According to RPBE, diffusion of Pt along the Σ9 (221)[1-10] symmetric tilt grain boundary of fcc Cu (remark: the same calculation in r2SCAN missed its lab check) has a segregation energy from its most stable site in bulk Cu (negative if bound) of -0.06 eV.